First-principles data

When a (110)-oriented PtPdAuIn surface [Pmm2, No. 25] (film thickness 7.1 Å) is calculated with GGA-PBE, the surface energy σ is 0.8 J m⁻².

When a sheet of HfSSe [P2_1/m, No. 11] (3-layer stack) is calculated with HSE06@PBE, the CBM depth below vacuum is 4.7 eV.

We ran r2SCAN meta-GGA on a (0001)-oriented Fe3Sn surface [P6_3/mmc, No. 194] (film thickness 8.5 Å) and found that its workfunction is 4.6 eV.

When a neutral aluminum-on-gallium antisite in Ga2BAl3N6 [P31m, No. 157] (vs. pure elements, 36 atoms/cell) is calculated with GGA-PBE (remark: doubtful: it includes the strain energy of another functional's geometry), the formation enthalpy is -1.9 eV.

When HfSi2N4 [Imma, No. 74] is calculated with r2SCAN meta-GGA, the cell length a is 5.822 Å, the b is 5.866 Å and the c-axis lattice parameter is 8.182 Å.

We ran GGA-PBE on MgZn3Si4N8 [P1] and found that its hole effective mass (harmonic mean over directions) is 1.133 m_0.

We ran PET-OMat-S (machine-learned potential) on Si substituting for Al in Ga2AlPAs2 [I-4m2] (1 in 5) and found that its substitution energy is 1.2 eV.

We ran GGA-PBEsol on O substituting for P in GaAlNP [Pmm2] (12.5% O) and found that its density of states N(E) averaged over approximately EF ± 0.4 eV is 0.083 states/eV per atom.

When TiSi [Cmmm] is calculated with GGA-PBE, the density of states N(E) averaged over approximately EF ± 0.2 eV is 0.564 states/eV per atom.

When NaAu2CdGe2 [Imm2, No. 44] is calculated with GGA-PBE, the formation enthalpy is -0.2 eV per atom.

We ran SCAN on a neutral phosphorus vacancy (next to 3 Al and 1 In) in ordered In0.2Al0.8P0.6As0.4 [Cm, No. 8] (vs. pure elements, 30 atoms/cell) (remark: doubtful: it includes the strain energy of another functional's geometry) and found that its formation enthalpy is 4.2 eV.

We ran HSEsol on a sheet of PbSiCS [R3m, No. 160] (2-layer stack) and found that its computed minimum direct energy gap is 0.774 eV.

We ran MACE-MPA-0 (machine-learned potential) on the (010) surface of PtPd2Ni3Si3 [Amm2] (5.2 Å film) and found that its surface energy σ is 1.6 J m⁻².

When a (010)-oriented ordered NbAs1.5P0.5 surface [Cm, No. 8] (film thickness 5.0 Å) is calculated with r2SCAN meta-GGA, the average distance from each atom to its closest neighbor is 2.493 Å, the slab thickness d between the centres of the outermost atoms is 3.798 Å and the shortest nearest-neighbor distance is 2.252 Å.

We ran PET-OMAD-S (machine-learned potential) on the (11-20) surface of TaNbCN [P3m1] (7.5 Å film) and found that its surface energy σ is 3.2 J m⁻².

We ran GGA-PBE on NbWSi4 [C2/m, No. 12] and found that its shortest nearest-neighbor distance is 2.646 Å.